Computed values

According to HSE, WMoO5 (C2/m) (C2/m order with 71% unlike pairs) has a computed band gap of 0.00 eV.
At the HSE level, AlIn2N3 (No. 156) shows a computed band gap of 1.14 eV.
According to rSCAN, O6PbSnSr2 (No. 123) has a computed band gap of 0.15 eV.
At the GGA-PBEsol level, Sc2Te3 (No. 15) ((001) plane strained biaxially by +3%, remaining dimensions unchanged) shows a computed band gap of 0.00 eV.